With DD-r²SCANH with spin-orbit coupling, we obtain for GeSi$_3$ (R-3m) a difference between the lowest direct and fundamental band gaps (E$_{dir}$ − E$_g$) in DD-r2SCANH of 0.79 eV. Calculations on ZnBe$_4$Se$_5$ (I-4) with DD-r²SCANH with spin-orbit coupling yield a difference between the lowest direct and fundamental band gaps (E$_{dir}$ − E$_g$) in DD-r2SCANH of 0.63 eV. With DD-r²SCANH with spin-orbit coupling, we obtain for KGeNbO5 (Pna21) a difference between the lowest direct and fundamental band gaps (E$_{dir}$ − E$_g$) in DD-r2SCANH of 0.02 eV. Calculations on r-boron nitride (R3m) with DD-r²SCANH yield a difference between the lowest direct and fundamental band gaps (E$_{dir}$ − E$_g$) in DD-r2SCANH of 0.67 eV. With DD-r²SCANH with spin-orbit coupling, we obtain for zircon-type YAsO4 (I41/amd) a difference between the lowest direct and fundamental band gaps (E$_{dir}$ − E$_g$) in DD-r2SCANH of 0.00 eV. With DD-r²SCANH, we obtain for BeCo$_2$O$_4$ (Imma) a difference between the lowest direct and fundamental band gaps (E$_{dir}$ − E$_g$) in DD-r2SCANH of 0.19 eV. Calculations on Rb$_2$TlP$_7$ (P1) with DD-r²SCANH with spin-orbit coupling yield a difference between the lowest direct and fundamental band gaps (E$_{dir}$ − E$_g$) in DD-r2SCANH of 0.15 eV. Calculations on LiGa$_3$As$_2$Se$_2$ (P-4m2) with DD-r²SCANH with spin-orbit coupling yield a difference between the lowest direct and fundamental band gaps (E$_{dir}$ − E$_g$) in DD-r2SCANH of 0.00 eV. With DD-r²SCANH with spin-orbit coupling, we obtain for CaGaAl$_3$ON$_4$ (R3m) a difference between the lowest direct and fundamental band gaps (E$_{dir}$ − E$_g$) in DD-r2SCANH of 0.00 eV. With DD-r²SCANH with spin-orbit coupling, we obtain for CdGa$_6$As$_4$Se$_4$ (F-43m) a difference between the lowest direct and fundamental band gaps (E$_{dir}$ − E$_g$) in DD-r2SCANH of 0.00 eV. With DD-r²SCANH with spin-orbit coupling, we obtain for CdAl$_2$SiP$_4$ (I-42m) a difference between the lowest direct and fundamental band gaps (E$_{dir}$ − E$_g$) in DD-r2SCANH of 0.00 eV. Calculations on ScAl(BO$_3$)$_2$ (R-3) with DD-r²SCANH yield a difference between the lowest direct and fundamental band gaps (E$_{dir}$ − E$_g$) in DD-r2SCANH of 0.32 eV.